At the DFT (LDA) level, PbHgPd [F-43m, #216] (compare: mixture) shows a theoretical band gap in LDA of 0.00 eV.

At the DFT (LDA) level, LiBePdBr5 [Pm] (compare: mixture) shows a theoretical band gap in LDA of 0.85 eV.

According to DFT (LDA), ordered K0.5Na0.5Cl [Imma, #74] (compare: mixture) has a theoretical band gap in LDA of 4.82 eV.

At the DFT (LDA) level, Sn2Na2O3 [I213, #199] (compare: mixture) shows a theoretical band gap in LDA of 0.00 eV.